Calculated properties

Q: What does PBEsol on HSE06 geometries give for the Bi–S complex (Bi<sub>Si</sub>–S<sub>Si</sub>) in diamond cubic Si (charge 0, spin 1/2, about Cs symmetry, nucleus: Si with 4 Si at 2.36 to 2.37 Å, 5.87 Å from the atom with the most spin, mean of 2 alike) (remark: probably depends on the cell's size; the isotropic part lacks core polarization)?
A: The A<sub>iso</sub>(²⁹Si) is -19.8 MHz and the ²⁹Si dipolar hyperfine coupling T (A∥ = a<sub>iso</sub> + 2T) is -0.35 MHz.

Task: estimate the PBEsol on HSE06 geometries result for the Cl–Ga complex (Cl<sub>C</sub>–Ga<sub>Si</sub>) in 4H-SiC (4H polytype, charge -1, spin 1/2, on the hexagonal site of C and the hexagonal site of Si, about C1 symmetry, nucleus: Si with 4 C at 1.89 Å and 1 Si at 2.63 Å, 2.63 Å from the atom with the most spin) (remark: rough, as it's sensitive to the k-mesh; the isotropic part lacks core polarization).
Answer: A<sub>iso</sub>(²⁹Si) -21.3 MHz and ²⁹Si dipolar hyperfine coupling T (A∥ = a<sub>iso</sub> + 2T) -1.68 MHz